Simulation summary

| Formula | Symmetry | Theory | VB1–VB2 splitting [eV] |
|---|---|---|---|
| tetragonal silver gallium tin selenide (AgGaSnSe4) | No. 82 | r2SCAN+rVV10 | 0.00 |
| CsSr2IO6 | R3 | r2SCAN | 0.03 |
| monoclinic Sn2GeS4 | No. 11 | r2SCAN+rVV10 | 0.33 |
| C8H14O10 | P21/c | r2SCAN+rVV10 | 0.00 |
| triclinic Rb2GeOSe2 | No. 2 | r2SCAN+rVV10 | 0.05 |
| KTl3F6 | I4/m | r2SCAN | 0.25 |
| rhombohedral rubidium sodium gold phosphide (RbNa2Au3P2) | No. 166 | r2SCAN | 0.00 |
| cubic dysprosium gold antimonide (Dy3Au3Sb4) | No. 220 | r2SCAN | 0.00 |
| trigonal rubidium cadmium zinc fluoride (Rb3Cd2ZnF9) | No. 164 | r2SCAN | 0.00 |
| rhombohedral magnesium cadmium telluride (MgCd4Te5) | No. 160 | r2SCAN+rVV10 | 0.00 |
| monoclinic CsB3O3F2(OH)2 | No. 14 | r2SCAN | 0.00 |
| tetragonal Rb2PoBr6 | No. 87 | r2SCAN+rVV10 | 0.19 |